Computed values

1. tetragonal inverse spinel Mg2SnO4: r2SCAN meta-GGA magnetization M 0.00 μB per atom
2. Y8CN3 in R-3m: r2SCAN+rVV10 magnetization M 0.00 μB per atom
3. B2 YRh: r2SCAN meta-GGA magnetization M 0.00 μB per atom
4. YHfZr7Al3 in Amm2: r2SCAN meta-GGA magnetization M 0.00 μB per atom
5. Mg2TiO4 in Cmmm: r2SCAN meta-GGA magnetization M 0.00 μB per atom
6. orthorhombic MgB12C2: rev-vdW-DF2 magnetization M 0.00 μB per atom
7. ZrAl2Si in I-4m2: r2SCAN meta-GGA magnetization M 0.00 μB per atom
8. CaY3Si8 in P-4m2: r2SCAN meta-GGA magnetization M 0.00 μB per atom
9. Ta3CoB5 in P-62c: r2SCAN meta-GGA magnetization M 0.00 μB per atom
10. CrB-type ScSi: r2SCAN meta-GGA magnetization M 0.00 μB per atom
11. WC-type TaC in P-6m2: r2SCAN meta-GGA magnetization M 0.33 μB per atom
12. Mg2Zn2InNS4 in P3m1: r2SCAN meta-GGA magnetization M 0.00 μB per atom